Simulation summary

Calculations on VTi2NbS8 (P2/m) with PBEsol yield a mass per unit volume of 3.881 g/cm³, an average nearest-neighbor distance of 2.362 Å, an a of 5.315 Å, a b lattice parameter of 3.286 Å, a c of 12.15 Å and a lattice parameter β (conventional cell) of 90.57 °. With r2SCAN, we obtain for In2PSb (P-4m2) a cell volume per atom of 30.2 A^3/atom. With r2SCAN, we obtain for AlGa2SbAs2 (Cm) a cell volume per atom of 24.8 A^3/atom. With LDA, we obtain for C15 V2Ta (Fd-3m) (uniaxially strained by +2% along [001]) a DOS near EF (about ±0.2 eV) of 1.345 states/eV per atom, a strain energy per atom of 2.198 meV per atom and a σ_uniaxial (tensile > 0) of 2.761 GPa. Calculations on SnMgPb3S5 (I4mm) with SevenNet-l3i5 (machine-learned potential) yield a cell volume per atom of 25.3 A^3/atom. Calculations on KTiHf2O6 (Amm2) with SCAN (remark: doubtful) yield a conduction-band effective mass of 6.38 m0. Calculations on MoSSe (P-3m1) with rev-vdW-DF2 yield a c33 of 51.96 GPa, a c44 of 14.56 GPa and a Hill-averaged Poisson ratio of 0.228. Calculations on C (Fd-3m) (-1% biaxial strain in the (001) plane) with PBEsol yield a calculated direct band gap of 5.494 eV. As measured, unstrained C (diamond, Fd-3m) has a smallest direct gap of 7.02 eV (single crystal, 295 K, type IIb, optical). With PBE, we obtain for Al2Ca3N4 (C2/c) (+2% uniaxial deformation along [001], cell otherwise fixed) an average nearest-neighbor distance of 2.106 Å, a minimum first-shell coordination distance d_min of Al of 1.922 Å and a d_max from Al to its first coordination shell of 1.980 Å. With r2SCAN, we obtain for Au4V2O7 (P-3m1) a cell volume per atom of 13.6 A^3/atom. Calculations on ZnMgTe2 (P3m1) with PBEsol yield an a of 4.400 Å, a c of 7.302 Å, a mass per unit volume of 4.677 g/cm³, an average nearest-neighbor distance of 2.672 Å, a minimum first-shell coordination distance d_min of Te of 2.635 Å and a d_max from Te to its first coordination shell of 2.798 Å. With LDA, we obtain for WSiAs (P4/nmm) (at the lattice parameters of NbSiAs) a DOS near EF (about ±0.2 eV) of 0.517 states/eV per atom.